First-principles data

CuIn3Sb2Te2 (P-4m2) (-2% uniaxial strain along [100]) was studied in r2SCAN (remark: doubtful: the gap is so narrow that the bands may be crossed or inverted), where its calculated min. direct gap equals 0.043 eV.
Within HSE06, Zn3InSnSe2 (R-3m, rhombohedral) (on the lattice of Ni3InSnSe2) is found to have an average DOS within approximately ±0.2 eV of the Fermi level of 0.120 states/eV per atom.
Within r2SCAN+D3(BJ), ZnHfN2 (I-42d) (+1.6% biaxial strain in the (001) plane) is found to have a static k value of 11.4.
Fe8Co2AlSn (I4/mmm, tetragonal) was studied in PET-OMat-S (machine-learned potential), where its formation enthalpy equals -0.02 eV/atom.
Within PBEsol, Mg3Zn3GeSe8 (C2/m, monoclinic) (remark: without LO-TO splitting) is found to have a maximum zone-center phonon frequency (no LO-TO splitting) of 296 cm⁻¹.
Within r2SCAN, BeCdGe2As4 (I-42m, tetragonal) (on the lattice of BeZnGe2As4) is found to have a nearest-neighbor distance averaged over all atoms of 2.297 Å and a ⟨dNN⟩ (Cd site, 4-fold coordination) of 2.537 Å.
alpha-quartz GeO2 (+4.5% shear strain between [1-100] and [11-20]) was studied in r2SCAN, where its nearest-neighbor distance averaged over all atoms equals 1.742 Å, its min. Ge–1NN distance equals 1.741 Å and its largest Ge–ligand distance in the first coordination shell equals 1.750 Å.
ZrSiC2 (P3m1, trigonal) (+2.4% biaxial strain in the (0001) plane) was studied in QSGW, where its calculated bandgap energy equals 1.57 eV.
Within HSE06, Y3IrAg2 (P-3m1, trigonal) is found to have a calculated bandgap energy of 0.00 eV.
ZnHg4Se4Te (I-4m2) was studied in MACE-MPA-0 (machine-learned potential), where its bulk modulus B0 equals 41 GPa.
CaMg3Bi2N6 (P1, triclinic) was studied in PBEsol, where its Debye temperature from elastic constants equals 365.1 K.
Within LDA, In2IClBr4 (P1, triclinic) (remark: doubtful: it includes the strain energy of another functional's geometry) is found to have a formation enthalpy of -1.10 eV/atom.
Within PBEsol, InHgBi2As2 (Pm, monoclinic) is found to have a lowest zone-center optical phonon frequency (negative if imaginary) of 34.49 cm⁻¹.
Within r2SCAN0, SnSi7 (Cm, monoclinic) is found to have a calculated min. direct gap of 1.894 eV.
Within PBEsol, TiNbGa6 (P4/mmm) (on the lattice of TiNbAl6) is found to have a phonon-limited basal-plane resistivity at 300 K of 20.27 micro-ohm cm, a ρc (phonon-limited, 300 K) of 24.34 micro-ohm cm, an EPC constant λ of 0.155 and an electronic mean free path ℓ at 300 K of 13.01 nm.
Within PBEsol+DMFT, LiIn3Mn4Sn4 (I4mm, tetragonal) is found to have a calculated bandgap energy of 0.00 eV.
Within PBEsol, TaCuNi (P6_3/mmc, hexagonal) (on the lattice of TaIrNi) is found to have a net magnetic moment μ of 0.00 Bohr magnetons per atom.
Within TM, TaNbN2 (Pmm2, orthorhombic) is found to have a calculated bandgap energy of 0.00 eV.
Within r2SCAN, Na2Tl2Se5S (Cm, monoclinic) (remark: doubtful: it relaxed to a cell whose proportions differ from the given one's by over 8%) is found to have an effective mass of electrons of 0.35 mₑ.
Within r2SCAN+D3(BJ), AuAsS2 (Pm, monoclinic) is found to have a cell volume per atom of 23.4 A^3/atom.
LiBaP (P-6m2) was studied in PBEsol, where its cell volume per atom equals 24.4 A^3/atom.
Within r2SCAN, TiLi (P4/nmm, tetragonal) (remark: doubtful) is found to have a lattice parameter c of 9.331 Å and a ⟨dNN⟩ (Li site, 12-fold coordination) of 3.067 Å.
HfTiNbCu (P4mm, tetragonal) was studied in SevenNet-l3i5 (machine-learned potential) (remark: doubtful: it relaxed to a cell whose proportions differ from the given one's by over 8%), where its lowest zone-center optical phonon frequency (negative if imaginary) equals 83.99 cm⁻¹.
Within PBEsol, Y4HfRu (P4/mmm, tetragonal) (on the lattice of Sc4HfRu) is found to have a ρλ figure of merit for c-axis transport of 17.67 10⁻¹⁶ Ω m².